Formula  Space group  System  Functional  Remark  Result
MnNi2Ga  P4/mmm  on the lattice of MnIr2Ga  PBEsol  without LO-TO splitting  highest Γ-point phonon frequency 195 cm^-1
Hf-Nb-Pd compound HfNbPd  P4/nmm  -  PET-OMat-S (machine-learned potential)  -  cell volume per atom 18.4 Å³/atom
Ta-Ni compound TaNi  P4/nmm  -  PBEsol  -  C<sub>13</sub> 180.9 GPa; C<sub>33</sub> 343.1 GPa; C<sub>44</sub> 110.6 GPa; Drude ħω_p (rms average over x, y and z) 4.886 eV; unscreened plasma energy in the basal plane 5.217 eV; ħω_p,c 4.147 eV
monoclinic silver carbonate  -  -  PET-OMat-S+D3(BJ) (machine-learned potential)  without LO-TO splitting  highest Γ-point phonon frequency 1483 cm^-1
MgSbSeSI  C2/m  -  PET-OMat-S (machine-learned potential)  -  shear sound speed (polycrystalline) 1.965 km s⁻¹; Debye temperature derived from elastic moduli 215.5 K
Hf<sub>2</sub>NbV<sub>5</sub>S<sub>12</sub> (hafnium niobium vanadium sulfide)  P1  (001) plane strained biaxially by +3.6%, remaining dimensions unchanged  r²SCAN  -  lowest zone-center optical phonon frequency (negative if imaginary) 64.26 cm^-1
Sr6SeSTe4  C2/m, no. 12  -  PBEsol  doubtful  m<sub>e</sub>* 0.35 m_0
Li<sub>2</sub>MgH<sub>4</sub> (lithium magnesium hydride)  I4/mmm  -  PBEsol  without LO-TO splitting  highest Γ-point phonon frequency 1689 cm^-1